BiSbSeTe₂, free-standing 2D crystal
functional: GLLB-SC
calculated band gap E_g: 1.5 eV

α-CdSO₄(100) slab, 13.0-Å-thick slab
functional: PBE+D3
remark: doubtful: it includes the strain energy of another functional's geometry
γ_surf: 0.5 J m-2

Pt₄Pd [C2/m], Ni(Pt) center (next to 2 Pd and 10 Pt), biaxial ε_∥ = +0.5% in (001) ({311} in cubic indices), 3.57% Ni
functional: GGA-PBEsol
remark: doubtful
electronic DOS in a window of about ±0.4 eV centered on the Fermi energy: 1.500 states/eV per atom
spin polarisation in the vicinity of the Fermi level: -4.68 %

Ta₄CuPt₃Al₈ [Immm]
functional: GGA-PBE
electronic DOS in a window of about ±0.4 eV centered on the Fermi energy: 0.804 states/eV per atom

Ti₂NbVO₈ [P1]
functional: HSEsol
calculated max. energy gap near E_F: 2.159 eV
calculated gap between the highest occupied and lowest unoccupied levels: 0.715 eV
max. atomic spin moment m_s: 1.333 μB

Ge₂SiC [P3m1], Al(Si) center, 1 of 9 replaced
functional: PET-OMat-S (machine-learned potential)
substitutional energy: 0.2 eV

PdNiGeSi [P21/m], neutral Ni vacancy, 32-atom cell, from the pure elements
functional: GGA-PBEsol
formation energy: 1.4 eV

Ga₃PAs₂ [P3m1]
functional: GGA-PBE
calculated max. energy gap near E_F: 0.526 eV
calculated gap between the highest occupied and lowest unoccupied levels: 0.526 eV